First-principles data

[r2SCAN+rVV10] Cs3Tl2NpCl9 (P-3m1): net moment = 0.00 μB per atom
[r²SCAN] ordered Ba0.375Sr0.25Ca0.375 (Immm): net moment = 0.04 μB per atom
[r²SCAN] Mg2Co5AlB2 (P4/mbm): net moment = 0.00 μB per atom
[r²SCAN] CaMn4Sb12 (Im-3): net moment = 0.00 μB per atom
[r²SCAN] CsPdCr2O8 (P-3): net moment = 0.00 μB per atom
[r²SCAN] AgCuGaF6 (C2/c): net moment = 0.00 μB per atom
[r²SCAN] CrRu3 (P63/mmc): net moment = 0.20 μB per atom
[r²SCAN] Ti2MnPd9 (P4/mmm): net moment = 0.37 μB per atom
[r2SCAN+rVV10] InCrS3 (Cmc21): net moment = 0.00 μB per atom
[r2SCAN+rVV10] C16H14MnN8 (P21/c): net moment = 0.00 μB per atom
[r²SCAN] TiFeAs (P4/nmm): net moment = 0.00 μB per atom
[r²SCAN] La6MnSn2S14 (P3): net moment = 0.22 μB per atom
[r²SCAN] AcRuO4Br (C2/m): net moment = 0.00 μB per atom
[r²SCAN] Sc3MgFe (Pmma): net moment = 0.00 μB per atom
[r2SCAN+U] LiFe(SeO4)Cl (P21/m): net moment = 0.00 μB per atom
[r²SCAN] MgMnGa (P21/m): net moment = 0.00 μB per atom
[r²SCAN] Sc2HfZrO (P4/mmm): net moment = 0.00 μB per atom
[r²SCAN] Sc4Si2C (C2/m): net moment = 0.29 μB per atom
[r2SCAN+U] KCe2Cl4F3 (Cmmm): net moment = 0.20 μB per atom
[r²SCAN] LiCuMgF6 (P42nm): net moment = 0.00 μB per atom
[r²SCAN] MgFeRhPt (F-43m): net moment = 1.10 μB per atom
[r²SCAN] V2Ru5Ge (Pbam): net moment = 0.00 μB per atom
[r²SCAN] Zr2TiGa (P4/mmm): net moment = 0.00 μB per atom
[r²SCAN] BeB12C2 (R-3m): net moment = 0.00 μB per atom
[r2SCAN+rVV10] BaEuI4 (C2/c): net moment = 1.17 μB per atom
[r²SCAN] TiFeCoNi (Pmmm): net moment = 0.70 μB per atom
[r2SCAN+U+rVV10] RbCrSnCl6 (P312): net moment = 0.00 μB per atom
[r²SCAN] sanguite (KCuCl3): net moment = 0.00 μB per atom
[r2SCAN+rVV10] K2Zr7Cl18 (P-1): net moment = 0.00 μB per atom
[r2SCAN+U] Mg2MnSnO6 (R3): net moment = 0.30 μB per atom
[r²SCAN] AmSiBO5 (P31): net moment = 0.75 μB per atom
[r2SCAN+U] La2CuFeO6 (R-3): net moment = 0.30 μB per atom